[LAK on r2SCAN geometries] amorphous InZnO_x (In/Zn = 5/1), O atom (bonded to 1 In and 2 Zn; 3.92 Å from the defect) at an O vacancy holding two H (charge +2; as one H on metal and a hydroxyl; the missing O was bonded to 3 In; nearest metals In at 1.9 Å, In at 2.2 Å, In at 2.7 Å, In at 3.1 Å and In at 3.3 Å) (remark: such values missed their lab check; a learned potential made the glass): oxygen-17 quadrupolar coupling C_Q = 3.81 MHz
[HSE06] θ-Al₂O₃, substitutional Mg on the Al site complexed with substitutional Mg on the Al site, in its lowest form at each charge (remark: not checked against measurements): relaxation volume in charge state 0 = 12.3 Å3